Calculated properties

With r²SCAN, we obtain for Cl-substituted cubic ZnS (F-43m) ([Cl] = 4.0×10²⁰ cm⁻³, 1.56% of S sites) (periodic array of neutral dopants, at the undoped r2SCAN lattice, no spin-orbit coupling) (remark: not checked against measurements) a dopant scattering potential for electrons (rms matrix element times cell volume, between states 0.51 Å⁻¹ apart and 0.81 eV from the band edge) of 100 eV Å³.
With r²SCAN+rVV10, we obtain for one CO molecule in a-GeS₂ (at one cell's bottleneck, centred 2.85 Å from the nearest atom of the undisturbed glass, closest contact C to S 3.21 Å) (remark: not checked against measurements; a learned potential made the glass; the barrier is only a lower bound for its path) a barrier to permeation (highest point of the easiest path through the glass, relative to the free gas) of 0.71 eV, a barrier to diffusion (highest point of the easiest path through the glass, relative to the lowest site) of 1.00 eV and a zero-point correction to the barrier to permeation of 0.03 eV.
Calculations on Si_{C}-Oᵢ in 4H-carborundum (4H polytype, charge +1, spin 1/2, on the quasi-cubic site of C, about C1 symmetry, nucleus: Si with 1 O at 1.65 Å and 3 C at 1.85 to 1.86 Å, 2.79 Å from the atom with the most spin) with r²SCAN on HSE06 geometries (remark: this charge is never the stable one) yield a net spin on the atom (in its Voronoi cell) of 0.022 electrons.
With LC-ωPBE-D3(BJ)/SMD//B3LYP-D4, we obtain for the aqueous cleavage of the Al-N bond of Al(OH)2(H2O)-NH2 (a cluster model of AlN) by HF (3 further explicit waters, etchant at 1 mol/L, a path on which the metal first binds the new group) (remark: this method missed its lab check; includes the metal's uptake of water; the metal may hold too few waters) a Gibbs energy of the reactant complex relative to the separated reactants (25 °C) of 0.2 kJ/mol, a Gibbs energy of the first transition state relative to the separated reactants (Al-F forms and H transfer, 25 °C) of 27.4 kJ/mol, a Gibbs energy of the intermediate relative to the separated reactants (with the bond whole and a new group other than water on the metal, 25 °C) of -30.3 kJ/mol, a Gibbs energy of the second transition state relative to the separated reactants (Al-N breaks, 25 °C) of 5.4 kJ/mol and a Gibbs energy of the product complex relative to the separated reactants (25 °C) of -42.6 kJ/mol.